Simulation summary

Cu self-diffusion along the Σ7 (321)[-111] symmetric tilt grain boundary in fcc Cu by RPBE (remark: the same calculation in r2SCAN missed its lab check) → activation energy including any defect formation (along [-111]) 0.77 eV, activation energy including any defect formation (along [1-45]) 0.77 eV, activation energy in the easiest direction minus the bulk's -0.92 eV